Simulation summary

When a dilute Be solute in ZrNbC2 (space group R-3m) is calculated with r2SCAN meta-GGA, the solution energy of Be on the C site is 2.25 eV, the solution energy of Be on the C site at saturation is 2.63 eV and the change in supercell volume on replacing one carbon atom with beryllium is 4.7 Å^3.